bare MgO(100), Cl atom (in Cl3Si; bonded to Si; Cl-Si 2.11 Å) of the adsorbed product of the step Si2Cl6 → SiCl3* + SiCl3* (SiCl3 = trichlorosilyl), coverage 0.71 per nm²
functional: PBEsol ΔSCF on r²SCAN+rVV10 geometries
remark: not checked against measurements; the product may have lower forms
chemical shift ΔEb of the chlorine 2p3/2 binding energy relative to chlorine bonded to silicon in Si2Cl6 vapour: -3.37 eV

gas-phase protolysis Mo(CH2CHCH2)Cp(CO)2 + HN(CH3)2 → Mo(N(CH3)2)Cp(CO)2 + CH3CHCH2
functional: transition-state theory with Eckart tunneling on PBE0-D3(BJ)//ωB97X-D3(BJ)
remark: the same calculation in ωB97M-V missed its lab check on rates
log₁₀ of the second-order rate constant (cm³ molecule⁻¹ s⁻¹) in the infinite-pressure limit at 100 °C: -29.0
log₁₀ of the second-order rate constant (cm³ molecule⁻¹ s⁻¹) in the infinite-pressure limit at 200 °C: -26.1
log₁₀ of the second-order rate constant (cm³ molecule⁻¹ s⁻¹) in the infinite-pressure limit at 300 °C: -24.2
log₁₀ of the second-order rate constant (cm³ molecule⁻¹ s⁻¹) in the infinite-pressure limit at 400 °C: -22.7

Mo(110) precovered with 0.5 ML O in threefold hollow sites (2×1), with 10.7 Cl/nm² then adsorbed, removal of one surface atom as MoO2Cl2(g), 1.12 nm² slab cell
functional: r²SCAN+rVV10
remark: not checked against measurements; a rebuilt layer, which a real surface needn't reach; an upper bound
E_rem, lowest value among the sites found, any ligands sourced from the surface: 3.09 eV

one Sc atom on a free-standing 1H-MoSe2 monolayer with a top-bottom Se vacancy pair at the closest possible separation
functional: HSE06+rVV10 on r²SCAN+rVV10 geometries
remark: the same calculation in r2SCAN+rVV10 missed its lab check
E_ads at the most favorable site, referenced to the isolated atom, positive for binding: 4.64 eV
relative energy of the permeation transition state (reference: isolated atom): -3.00 eV
lowest-energy-site energy with respect to an adatom on the pristine monolayer: -3.03 eV
ΔETS for passing through the sheet (ref. adatom on pristine sheet): -1.39 eV

Al(C2H5)3* → Al(C2H5)2* + C2H5* step on a mixed Al/Rh-terminated RhAl(110) slab carrying 5.9 co-adsorbed Cl per nm², slab cell with a surface area of 1.01 nm²
functional: r²SCAN+rVV10//rev-vdW-DF2
remark: the same calculation in rev-vdW-DF2 missed its lab check on clean surfaces' barriers; the layer rearranges into a higher form than its reference, and a lower one may exist; it may split as it lands; the saddle has no imaginary mode on a rigid slab
forward activation barrier from the adsorbed reactant: 0.46 eV

monoclinic ZrO2 (P21/c), interstitial N, net spin 1 μB at charge +4 and 0 μB at charge +3, in a metastable form at charge +4
functional: DD-r²SCAN
remark: one charge is never the lowest (negative U); such values missed their lab check
effective vibrational energy ħΩ of the charge +4 state along the +4/+3 configuration coordinate: 33 meV
energy released on relaxing charge state +3 from the equilibrium geometry of charge state +4 to its own: 1.35 eV
Huang–Rhys S of the final charge state +3 after a vertical transition at the geometry of charge state +4: 32
effective vibrational energy ħΩ of the charge +3 state along the +4/+3 configuration coordinate: 37 meV
FWHM at 0 K of the luminescence from electron capture by a centre of charge +4: 0.59 eV

amorphous SiO2 of low density, reaction Si-O + HCl → Si-Cl + H-O of one molecule with one Si-O bond, at one 1.62 Å bond picked for a low transition state, with the attacked Si bonded to 4 O, and the leaving O to 2 Si at an angle of 123° to the bond, in the product
functional: r²SCAN+rVV10
remark: the glass is a bond-switching model; the attacked bond doesn't fully break
distance of the departing oxygen atom from the attacked silicon atom: 1.85 Å
distance from the molecule-derived Cl to the attacked Si site: 2.18 Å
separation of the migrating hydrogen from the molecule-derived chlorine: 2.20 Å
internuclear distance r from the migrating H to the leaving-group O: 0.98 Å

Ga-site vacancy close to the Al2SiO5/GaN(0001) interface, 4.1 Å into the GaN from interface 2 (N-face (000-1) GaN against Al2SiO5), site bonded to 4 N
functional: HSE06
remark: one site in one model
total spin magnetic moment (q = -2): 1 μ_B
minimum nitrogen–nitrogen separation across the vacancy in the -2 charge state: 3.40 Å
largest Hirshfeld-projected spin on any one atom, an N atom, charge state -2: 0.75 μ_B